compound, space group, theory, result
GdVO₃, "Pc, No. 7", r2SCAN+U, gadolinium electric field gradient (V_zz) 14.4 ×10²¹ V/m²; EFG asymmetry (Gd) 0.24; Gd NQCC (absolute value) 442 MHz; position of the highest-frequency peak in the gadolinium NQR spectrum 223 MHz; vanadium electric field gradient (V_zz) -8.12 ×10²¹ V/m²; EFG asymmetry (V) 0.07
AmO2F2, R-3m, hybrid DFT (HSE06), calculated band-gap energy 4.36 eV
C19H20Ru, P-1, r2SCAN+rVV10, mean atoms-in-molecules (AIM) basin volume for Ru 15.1 Å^3; mean atoms-in-molecules (AIM) basin volume for C 9.5 Å^3; mean atoms-in-molecules (AIM) basin volume for H 6.8 Å^3
CoRuIr₄, "Cmc2₁, No. 36", DFT (r2SCAN), distance between the nearest cobalt and iridium atoms 2.65 Å; distance between nearest iridium atoms 2.65 Å; distance between the nearest ruthenium and iridium atoms 2.65 Å
PtZnAl₄, "I4₁/amd, No. 141", DFT (r2SCAN), electronic DOS at the Fermi energy 0.31 per eV per atom
LiMnBr4, P-1, r2SCAN+U+rVV10 shifted to the HSE06 gap, calculated absorption threshold measured from the band-gap energy 0.14 eV; direct absorption onset at α = 10 μm⁻¹ 1.78 eV; optical absorption coefficient for vertical transitions at a wavelength of 589 nm 23 per μm; ideal solar cell efficiency for a 0.5 μm thick absorber with direct absorption only 26.9 %
BaCm₂Si₃O₁₀, "P2₁/m, No. 11", DFT (r2SCAN), formation energy -3.32 eV atom⁻¹
Ir₃Zn₇, "C2/m, No. 12", DFT (r2SCAN), lightness in the CIE L*a*b* color space 76; a* (CIELAB colour) 2; b* coordinate in CIELAB colour space 8; CIELAB chroma C* 8
Ce₂GeNbN₅, "Cmc2₁, No. 36", DFT (r2SCAN), Ge 4p electron count per atom (filled states) 1.1; centroid of the occupied Ge 4p PDOS (E_F = 0) -5.83 eV; Nb 4d electron count per atom (filled states) 3.0; centroid of the occupied Nb 4d PDOS (E_F = 0) -4.56 eV; N 2p electron count per atom (filled states) 4.0; centroid of the occupied N 2p PDOS (E_F = 0) -4.05 eV
Fe₃Co₅, "Im-3m, No. 229", DFT (r2SCAN), atomic volume 11.3 Å³ per atom
Cu₂ZnSnS₄, "Pmn2₁, No. 31", DFT (r2SCAN), mean atoms-in-molecules (AIM) basin volume for Cu 13.9 Å^3; mean atoms-in-molecules (AIM) basin volume for Zn 13.2 Å^3; mean atoms-in-molecules (AIM) basin volume for Sn 18.5 Å^3; mean atoms-in-molecules (AIM) basin volume for S 24.8 Å^3
Na4Tl3AgO8, C2/m, r2SCAN shifted to the HSE06 gap, calculated absorption threshold measured from the band-gap energy 0.11 eV; direct absorption onset at α = 10 μm⁻¹ 2.45 eV; optical absorption coefficient for vertical transitions at a wavelength of 589 nm 0.00 per μm; ideal solar cell efficiency for a 0.5 μm thick absorber with direct absorption only 18.1 %
Mg₄PtBi, "C2/c, No. 15", DFT (r2SCAN), width of the hyperbolic region 0.00 eV; avg. Im ε_inter for λ from 800 to 2500 nm 35
SrAuGa2Ge, Imm2, DFT (r2SCAN), bulk modulus 68 GPa
Mn₂TiGa, "P4/mmm, No. 123", DFT (r2SCAN), ε_2^inter(3 eV) 13; ε_2^inter(5 eV) 9.4
In3Al, R-3m, DFT (r2SCAN), mean atoms-in-molecules (AIM) basin volume for In 25.3 Å^3; mean atoms-in-molecules (AIM) basin volume for Al 19.9 Å^3
CuNb₂Se₄, "P3m1, No. 156", r2SCAN+rVV10, real part of the dielectric constant at a wavelength of 633 nm 12; ε_2 at 633 nm 7.6
TaCuGe₂, "P4/nmm, No. 129", DFT (r2SCAN), formation energy -0.16 eV atom⁻¹
Rb₂LiVO₄, "Cmc2₁, No. 36", DFT (r2SCAN), electron effective mass along the c axis 5.0 m₀; m_e* along a 12 m₀; effective mass of electrons along the crystallographic b axis 24 m₀
Hf₁₀Sn₇, "P-31m, No. 162", DFT (r2SCAN), mean atoms-in-molecules (AIM) basin volume for Hf 17.5 Å^3; mean atoms-in-molecules (AIM) basin volume for Sn 28.1 Å^3
CeBr3F, Pmma, r2SCAN+rVV10 shifted to the HSE06 gap, "n (E ∥ a, λ = 589 nm) 3.02; refractive index at 589 nm for light polarized along b 2.55; refractive index n_c at 589 nm 3.67"
LaBi₃Mn₄O₁₂, "Pm, No. 6", r2SCAN+U, effective mass of electrons along the crystallographic b axis 0.49 m₀; electron effective mass at 19° from [101] 3.1 m₀; electron effective mass m_e* at 23° from a 4.4 m₀
Hf₄Ga₂CN, "P-3m1, No. 164", DFT (r2SCAN), unscreened Drude plasma energy 3.97 eV; lowest bare plasma energy over all polarisations 3.33 eV; lowest plasmon excitation energy 16.31 eV; solar absorptance at zero transmittance 46 %; visible light transmittance of a 10 nm film 23 %; width of the hyperbolic region 0.00 eV
SrAg₂In₃, "C2/m, No. 12", DFT (r2SCAN), mean Bader effective charge Q_B of Sr 1.42 e; mean Bader effective charge Q_B of Ag -0.66 e; mean Bader effective charge Q_B of In -0.03 e